Simulation summary

Zn2Cr3AlSe8 [R-3m], Cr_i (q = 0), 28-atom host supercell, chemical potentials taken from the elemental phases by r2SCAN meta-GGA → E_form 1.5 eV
In2Ga5As6Sb [R3m], neutral Ga-on-As antisite (site 4 of 6), 42-atom cell, from the pure elements by DFT (PBEsol) (remark: doubtful: it relaxed to a cell whose proportions differ from the given one's by over 8%) → E_form 1.8 eV
NbPtGe [P2_1/m], Vac_Pt (q = 0) (next to 4 Ge), 36-atom host supercell, chemical potentials taken from the elemental phases by optB88-vdW (remark: doubtful: it includes the strain energy of another functional's geometry) → E_form 0.4 eV
TiTaAl2 [P4/mmm], Vac_Al (q = 0), 32-atom host supercell, chemical potentials taken from the elemental phases by DFT (PBEsol) → E_form 3.0 eV
Mg7In [Fm-3m], Vac_In (q = 0), 64-atom cell, Mg-rich growth conditions by optB88-vdW (remark: doubtful) → E_form 0.7 eV
rock-salt NaH, Vac_Na (q = 0), 54-atom cell, H-rich growth conditions by r2SCAN meta-GGA → E_form 2.9 eV
Ni8Al [I4/mmm], neutral Ni vacancy (next to 1 Al and 11 Ni), 27-atom cell, Ni-rich by r2SCAN meta-GGA → E_form 1.8 eV
Mg4CdTe5 [R3m], Vac_Te (q = 0) (site 2 of 5), 30-atom host supercell, chemical potentials taken from the elemental phases by r2SCAN meta-GGA → E_form 4.2 eV
YScN2 [C2/m], Sc_i (q = 0), 32-atom host supercell, chemical potentials taken from the elemental phases by DFT (PBEsol) → E_form 4.7 eV
LiZrRhPb [F-43m], neutral Zr vacancy, 32-atom cell, from the pure elements by r2SCAN+rVV10 (remark: doubtful: it includes the strain energy of another functional's geometry) → E_form 2.1 eV
HgZnTe2 [C222], Te_i (q = 0), 24-atom host supercell, chemical potentials taken from the elemental phases by N12 (remark: doubtful: it includes the strain energy of another functional's geometry) → E_form 1.9 eV
PbSnSe2 [P-1], neutral Pb vacancy (site 1 of 2), 24-atom cell, from the pure elements by HSE06 hybrid DFT (remark: doubtful: it includes the strain energy of another functional's geometry) → E_form 1.0 eV